DFT results

The reaction O-InMe2* + H2O2 → O-InMe(OMe)* + H2O (oxidant's insertion; following O-H* + InMe3 → O-InMe2* + CH4; the grafted In is bonded to one O and one OH of the surface) on hydroxylated α-cristobalite SiO$_{2}$(101) (single silanols, 4.9 OH/nm²) (A$_{cell}$ = 1.63 nm²) was studied in RPBE//r2SCAN+rVV10 (remark: not checked against measurements; a higher saddle may lie on the way; other bonds change too), where its E$_{a}$ (from the adsorbed state) equals 0.93 eV, its TS energy relative to isolated reactants equals 0.60 eV and its ΔE‡_rev (from an intermediate) equals 4.16 eV.
Within HSE06 (relaxed in HSE06) + transition-state theory with r2SCAN prefactors, interstitial H in amorphous In-Hf-Zn oxide (In:Hf:Zn = 3:1:2) (145-atom sample no. 5) (remark: a learned potential made the glass; the activation energy is too high, to judge by measurements on In-Ga-Zn oxides) is found to have an E$_{a}$ of defect diffusion in charge state +1, 100–400 °C of 1.22 eV and a log10 of the pre-exponential factor of the diffusion coefficient in cm²/s, q = +1, from 100 to 400 °C of -1.9.
Within PBEsol on HSE06 geometries, Rh on Zr's site in monoclinic ZrO2 (space group P21/c) (charge -2, spin 1/2, about C1 symmetry, nucleus: O with 3 Zr at 2.08 to 2.15 Å, 2.85 Å from the atom with the most spin) (remark: this charge is never the stable one) is found to have a ¹⁷O Fermi contact term of -3.99 MHz, an anisotropic ¹⁷O hyperfine coupling constant b (A∥ = a + 2b) of -1.07 MHz, a ¹⁷O quadrupolar coupling constant C$_{Q}$ of 1.76 MHz and a Voronoi atomic spin population ρ of 0.006 electrons.
vacancy-compensated Gd-doped Pca2₁ HfO$_{2}$, Gd on 6.25% of cation sites and vacancies on 1.56% of O sites (+2% biaxially strained (111) film, disorder represented by a single Hf$_{30}$Gd$_{2}$O$_{63}$ SQS, concerted polarization flip, polar and spacer layers exchanging roles) was studied in DFT (PBEsol) (remark: not checked against measurements), where its energy difference between the reversed and initial states at fixed dopant positions equals 10.9 meV per formula unit and its P$_{s}$ = ΔP/2 along the c axis equals 42.4 μC/cm2.
NbCl$_{5}$/Si-terminated NbSi$_{2}$(10$\bar{1}$2) with an Cl precoverage of 7.8 nm⁻² (slab cell with a surface area of 1.53 nm²) was studied in RPBE//rev-vdW-DF2 (remark: the same calculation in rev-vdW-DF2 missed its lab check on clean surfaces; the surface itself rearranges; the layer has a lower arrangement that the search missed), where its energy of adsorption (negative = exothermic) equals 0.30 eV.
An ordered monolayer of the aminosilane C10H17NSi (O-H* + R-SiMe2(NMe2) → O-SiMe2R* + HNMe2, R = phenyl) on Si(111), with one OH on each top Si atom (Γ = 2.61 molecules nm⁻², 2/cell) was studied in r2SCAN+rVV10 on rev-vdW-DF2 geometries (remark: not checked against measurements), where its energy of reaction per attached molecule starting from the unfunctionalised substrate and the gas (negative if downhill) equals -0.97 eV.
Within LAK on r2SCAN geometries, an O atom (bonded to 2 In and 1 Ga at 1.82 to 2.20 Å) in In-Ga-O in the amorphous phase (In:Ga at. ratio 3:1) (quenched structure 7, no defects) (remark: such values missed their lab check; a learned potential made the glass) is found to have an electric quadrupole coupling constant C_Q of the O-17 nucleus of 3.43 MHz.
the gas-phase proton-transfer ligand exchange between AlH(CH$_{3}$)$_{2}$ and CH$_{3}$CH(CH$_{3}$)OH forming AlH(CH$_{3}$CH(CH$_{3}$)O)(CH$_{3}$) + CH$_{4}$ was studied in transition-state theory with Eckart tunneling on PBE0-D3(BJ)//ωB97X-D3(BJ) (remark: the same calculation in ωB97M-V missed its lab check on rates; overstated, as the saddle lies below the reactants), where its decadic logarithm of the reaction rate constant in cm³ per molecule per second at 100 °C in the high-pressure limit equals -11.4, its decadic logarithm of the reaction rate constant in cm³ per molecule per second at 200 °C in the high-pressure limit equals -12.3, its decadic logarithm of the reaction rate constant in cm³ per molecule per second at 300 °C in the high-pressure limit equals -12.8 and its decadic logarithm of the reaction rate constant in cm³ per molecule per second at 400 °C in the high-pressure limit equals -13.1.
Within dielectric-dependent r2SCAN hybrid on r2SCAN geometries, Ga-site Na at a full basal ⟨a⟩ screw dislocation in GaN (space group P6$_{3}$mc, No. 186) (Burgers vector 1/3⟨11-20⟩, line along ⟨11-20⟩, core structure: shuffle set, in the middle of a six-membered ring, one defect per 12.7 Å of line) (remark: the same calculation in r2SCAN missed its lab check in Si) is found to have a dislocation binding energy of the defect with charge -2, positive if attractive of 1.62 eV.
Within RPBE//rev-vdW-DF2, WOCl$_{4}$* → WCl$_{4}$* + O* on Si-terminated tetragonal WSi$_{2}$(112) with 14.5 preadsorbed Si atoms/nm² (slab cell with a surface area of 1.24 nm²) (remark: the surface itself rearranges; an adsorbed state may be short-lived; the layer rearranges into a lower form than its reference; the barrier may be too high, as the path starts above the reactants' lowest state; the saddle has no imaginary mode on a rigid slab; the search may have missed a lower arrangement of the layer; further bonds break past the saddle) is found to have an activation energy of the reverse reaction from the separately adsorbed products of 1.88 eV.
The Si$_{\mathrm{N}}$-Si$_{\mathrm{N}}$ complex in β-Si$_{3}$N$_{4}$ (charge -1, spin 1/2, on the N site with 3 Si at a mean 1.73 Å and the N site with 3 Si at a mean 1.73 Å, about C1 symmetry, nucleus: Si with 4 N at 1.72 to 1.80 Å, 2.7 Å from the atom with the most spin) was studied in DD-PBE0 on HSE06 geometries (remark: this charge is never the stable one), where its Voronoi atomic spin population ρ equals 0.151 electrons.
AlCl3(ad) → AlCl2(ad) + Cl(ad) on Al/Rh-terminated RhAl(110) precovered with 15.8 × 10¹⁴ Al atoms/cm² (surface cell area 1.01 nm²) was studied in optB88-vdW//rev-vdW-DF2 (remark: the same calculation in rev-vdW-DF2 missed its lab check on clean surfaces' barriers; the surface itself rearranges), where its reaction barrier measured from the adsorbed reactant equals 0.17 eV and its saddle-point energy with respect to the gaseous reactant equals -1.94 eV.
Within ωB97X-D3(BJ), the gas-phase oxidative addition Ir(hfac)(CO)$_{2}$ + Si$_{2}$H$_{6}$ -> Ir(SiH$_{3}$)$_{2}$(hfac)(CO)$_{2}$ (hfac = hexafluoroacetylacetonate) (hfac: hexafluoroacetylacetonate) is found to have a singlet TS entropy relative to isolated reactants (T = 298 K, p = 1 bar) of -172.9 J/(mol K) and a zero-point energy correction to the activation enthalpy from separated reactants (singlet pathway) of 4.3 kJ mol⁻¹.
Mn diffusion in bulk hcp Ru was studied in DFT (PBEsol) (remark: the same calculation in r2SCAN missed its lab check), where its total activation energy for diffusion equals 5.26 eV.
Within r2SCAN meta-GGA, Si on In's site next to Si on In's site in bixbyite In2O3 (space group Ia-3) (charge +2, C1 symmetry, atom: the defect's Si with the longer distance to its nearest O, with 4 O as neighbours) (remark: further local modes may be missing) is found to have a single-atom spring constant k$_{max}$ along the stiffest direction with all other atoms clamped of 37.9 eV/Å², a self-force constant along the middle principal axis with the rest of the lattice frozen of 32.2 eV/Å² and a lowest eigenvalue of the single-atom Hessian (all other atoms frozen) of 26.8 eV/Å².
An O atom (bonded to 4 In; 3.50 Å from the defect) at interstitial H (charge -1; as a hydroxyl; nearest metals In at 2.4 Å, In at 2.5 Å, Zn at 2.6 Å, In at 2.7 Å and In at 2.8 Å) in In-Zn-O in the amorphous phase (In:Zn at. ratio 2:1) was studied in LAK on r2SCAN geometries (remark: such values missed their lab check; a learned potential made the glass; it may ionize in a larger cell; metals trap two of the electrons, and in HSE06 such forms are almost never as stable as charge +1; includes a lasting rearrangement of the glass), where its electric quadrupole coupling constant C_Q of the O-17 nucleus equals 2.91 MHz.